Calculated properties

Calculations on a Ga atom (neighbours O at 1.83, 1.84, 1.85 and 1.86 Å; nearest metal Ga at 2.99 Å; 4.79 Å from the defect) at an O vacancy holding one H (charge 0; as H on metal; the missing O was bonded to 1 Ga and 3 Zn; nearest metals Zn at 1.8 Å, Ga at 1.9 Å, Zn at 1.9 Å, Zn at 2.0 Å and Zn at 3.7 Å) in amorphous GaZnO_x (Ga/Zn = 1/1) with HSE06 on r2SCAN geometries (remark: not checked against measurements; a learned potential made the glass; it may ionize in a larger cell; this method's Ga and In couplings were 30 to 70% too small in two measured radicals; the isotropic part lacks core polarization; this form is never the stable one in HSE06) yield a ⁶⁹Ga isotropic hyperfine coupling constant of 70.3 MHz, a ⁶⁹Ga hyperfine tensor principal component with the smallest absolute value of 67.8 MHz, an intermediate-magnitude principal value of the ⁶⁹Ga hyperfine tensor of 68.3 MHz and a ⁶⁹Ga hyperfine coupling Azz (largest-magnitude principal value) of 74.9 MHz.